Task: estimate the GGA-PBEsol result for an aluminum-for-zinc substitution (next to 4 Te) in Zn3STe2 in C222 (sublattice concentration 1/12).
Answer: substitution energy 0.79 eV

Q: What does HSE give for Ca substituting for K in K2HfTaO6 in Fm-3m (1 in 8)?
A: The substitution energy is -5.10 eV.

Task: estimate the r²SCAN+rVV10 result for a manganese-for-iron substitution in CsCl-type FeSi (sublattice concentration 1/16).
Answer: substitution energy -0.32 eV

Q: What does rVV10 give for a rhenium-for-vanadium substitution (5-fold site) in V2O5 in P-1 (sublattice concentration 1/8) (remark: doubtful)?
A: The substitution energy is 2.77 eV.

Q: What does r²SCAN give for a gallium-for-tin substitution (8-fold site) in BaPtSn3 in I4mm (sublattice concentration 1/15)?
A: The substitution energy is 0.09 eV.

Q: What does HSE give for a titanium-for-aluminum substitution in chalcopyrite AgAlSe2 (sublattice concentration 1/10) (remark: doubtful: it includes the strain energy of another functional's geometry)?
A: The substitution energy is -0.19 eV.

Q: What does r²SCAN give for a bismuth-for-antimony substitution (site 1 of 4) in Al6NAsSb4 in C2 (sublattice concentration 1/16)?
A: The substitution energy is 0.73 eV.

Q: What does HSE give for Ti substituting for Lu in LaLuO3 in Pnma (1 in 8)?
A: The substitution energy is 1.40 eV.

Q: What does GGA-PBEsol give for a copper-for-iron substitution (next to 6 Fe, 2 Ni and 4 Pt) in Fe3Pt2Ni3 in P4mm (sublattice concentration 1/12)?
A: The substitution energy is 0.18 eV.

Task: estimate the r²SCAN result for a molybdenum-for-hafnium substitution in cotunnite HfO2 (sublattice concentration 1/8).
Answer: substitution energy 6.09 eV

Task: estimate the r²SCAN+rVV10 result for Sn substituting for Ti (site 2 of 3) in Ti3TaGa2N2 in P3m1 (1 in 12).
Answer: substitution energy 4.58 eV

Task: estimate the HSE result for Sn substituting for Sb (site 2 of 8) in Ga5Al3Sb8 in Cm (1 in 24) (remark: doubtful: it includes the strain energy of another functional's geometry).
Answer: substitution energy 1.05 eV